Calculated properties

LDA run on NaCl-type Al₀.₆₇Sc₀.₃₃N with Y substituting 2.08% of the cations, stress-free, one quasi-random Al31Sc16YN48 cell (remark: the same calculation in r2SCAN+rVV10 missed its lab check) finished: energy relative to the wurtzite phase = 17.2 meV per formula unit
optB88-vdW//rev-vdW-DF2 run on NH₃ on Al-terminated Al₃Ti(110) (remark: the same calculation in rev-vdW-DF2 missed its lab check) finished: adsorption energy (negative if bound) = -0.82 eV
r2SCAN + transition-state theory with r2SCAN vibrations run on Al vacancy on Au-terminated fluorite AuAl2(100), ideal cut, lowest-energy termination (remark: this method missed its lab check on pure metals' adatoms; its lowest form is 2 × Al vacancy plus Al adatom; a lower form of the defect may exist; this ideal face wouldn't be stable in equilibrium) finished: log10 of the defect's own diffusion coefficient in cm²/s at 300 °C = -9.2, log10 of the surface mass-transport diffusivity δD in cm³/s at 100 °C (stoichiometric crystal) = -23.0, log10 of the surface mass-transport diffusivity δD in cm³/s at 300 °C (stoichiometric crystal) = -18.2, log10 of the surface mass-transport diffusivity δD in cm³/s at 400 °C (stoichiometric crystal) = -16.8
RPBE at r2SCAN's lattice run on α-quartz SiO₂ [P3₂21, No. 154], O–O defect pair (Oᵢ–Oᵢ), charge -2, C1 symmetry (remark: further local modes may be missing) finished: bond length O-O (at the defect) = 1.488 Å
HSE06 on r2SCAN geometries run on amorphous InGaZnO_x (In/Ga/Zn molar ratio 1/3/2), Ga atom (bonded to 5 O; 3.68 Å from the defect) at an O vacancy holding one H (charge -1; as H on metal; the missing O was bonded to 1 Ga and 3 Zn; nearest metals Ga at 1.6 Å, Zn at 1.6 Å, Ga at 2.0 Å, Ga at 3.2 Å and Ga at 3.3 Å) (remark: such values missed their lab check; a learned potential made the glass; it may ionize in a larger cell; metals trap two of the electrons, and in HSE06 such forms are almost never as stable as charge +1) finished: quadrupole coupling C_Q of ⁷¹Ga = 36.9 MHz
r²SCAN run on diffusion of the Si vacancy along the coincidence interface of tetragonal MoSi2(110) with Ru(0001), matched at 7:19 surface cells, rotated by 4.2°, Ru strained by 1.6% and 1.3% (remark: this method missed its lab check; an idealized interface) finished: segregation energy from the same defect in bulk MoSi2 (negative if bound) = -1.28 eV
harmonic transition-state theory on rev-vdW-DF2 run on CHNH* → CNH* + H* on Al/Sc-terminated Al₃Sc(111) (remark: this method missed its lab check on barriers) finished: log10 of the forward rate constant in s⁻¹ (200 °C) = -2.1, log10 of the forward rate constant in s⁻¹ (300 °C) = 0.6, log10 of the forward rate constant in s⁻¹ (400 °C) = 2.6, log10 of the backward rate constant in s⁻¹ (300 °C, per site at unit coverages) = 4.7
r2SCAN-D4//ωB97X-D3(BJ) run on Nb + H dissociation channel of the isolated NbH molecule (remark: not checked against measurements) finished: bond dissociation energy at 0 K = 2.60 eV
rev-vdW-DF2//r2SCAN+rVV10 run on a-Al₂O₃ (7.2 OH/nm²), reaction [C2H3O2]* + MoF6 → F* + [C2H3O2]MoF5* at a full inhibitor layer of acetic acid (bound by AcOH + OH* → C2H3O2* + H2O; 5.4 per nm²), less one molecule per cell,, 1.11 nm² cell (remark: not checked against measurements; one patch of a glass that a learned potential made; the reference layer relaxed to a lower form; the slab has a lower form) finished: reaction energy (from the separated reactants to the adsorbed products) = 0.20 eV
HSE06 run on monoclinic HfO2 [P21/c], Sn on Hf's site next to a vacancy of O, charge +1, spin 1/2, on the O site with 3 Hf at a mean 2.08 Å, about C1 symmetry, nucleus: O with 2 Hf at 2.01 to 2.07 Å and 1 Sn at 2.17 Å, 2.17 Å from the atom with the most spin (remark: this charge is never the stable one) finished: net p spin on the atom (in its PAW sphere) = 0.091 electrons
PBE0-D3(BJ)//ωB97X-D3(BJ) run on gas-phase dissociative electron attachment e⁻ + Te(NMe2)(OH) → Te(NMe2)⁻ + OH (remark: not checked against measurements) finished: thermochemical threshold energy at 0 K = 1.08 eV
r2SCAN+rVV10 run on 0.25 ML O(hcp)/Ru(0001)-(2×2), F atom (bonded to Hf; one of 2 alike) of intact adsorbed HfF4, coverage 0.99 per nm² finished: bond length F-Hf = 1.90 Å, height above the adsorbate-free surface's top heavy atom = 2.1 Å
scalar-relativistic r2SCAN run on isolated neutral Ti–Cr diatomic system, lowest electronic state found finished: highest occupied orbital energy (0.5 Å apart) = -3.29 eV, highest occupied orbital energy (0.6 Å apart) = -3.88 eV, highest occupied orbital energy (0.7 Å apart) = -3.18 eV, highest occupied orbital energy (0.8 Å apart) = -3.56 eV, highest occupied orbital energy (0.9 Å apart) = -5.08 eV, highest occupied orbital energy (1 Å apart) = -3.62 eV
optB88-vdW on rev-vdW-DF2 geometries run on bare (111) surface of Cu₂O, ordered monolayer of the phosphonic acid C12H24F3O3P (R-PO(OH)2 → RPO3H* + H*, R = 12,12,12-trifluorododecyl, H* on a surface anion) (remark: this kind of calculation missed its lab check; a non-stoichiometric surface may be more stable; at one density or more, includes a rearrangement of the surface; at one density or more, a proton has passed between the heads, so the equation gives their average form) finished: packing density with the lowest energy per molecule (out of 2.15 and 3.23) = 3.23 molecules/nm²
r2SCAN+rVV10 run on polar orthorhombic (Pca21) ZrO₂ with La on 12.5% of the cation sites and compensating vacancies on 3.12% of the O sites, (111) film at 0% biaxial strain, one quasi-random Zr28La4O62 cell (remark: not checked against measurements; the polar phase is strongly distorted) finished: mean static permittivity (at fixed strain) = 29.7, static permittivity normal to the film (at fixed strain) = 26.8, mean optical permittivity = 4.94, static permittivity along the long axis a (at fixed strain) = 23.9, static permittivity along b (at fixed strain) = 30.7, static permittivity along the polar axis c (at fixed strain) = 34.6
HSE06 ΔSCF run on SiO2 on relaxed Si0.75Ge0.25(001), Si atom (bonded to 2 O at 1.62 to 1.65 Å, 1 Si at 2.37 Å and 1 Ge at 2.43 Å; 1.0 Å into the Si0.75Ge0.25 from the interface) in a stack (remark: atoms' shifts narrowly missed their lab check; one small model of the interface; the alloy is an ordered stand-in; the frozen core made Si's shifts 12% too large in test molecules) finished: core-level Si 2p binding-energy shift (relative to the mean line inside the Si0.75Ge0.25) = 2.02 eV